First-principles data

With RPBE, we obtain for one adsorbed Rh atom at a B-type step (triangular microfacet) of Rh(111) with an alternating Rh–Mn step edge (remark: the same calculation in r2SCAN+rVV10 missed its lab check on metal adatoms; the adatom is metastable, as it's lower once it enters or rearranges the surface; the added element's arrangement is assumed) an adatom adsorption energy at the lower step edge, referenced to the isolated atom (negative if bound) of -4.421 eV.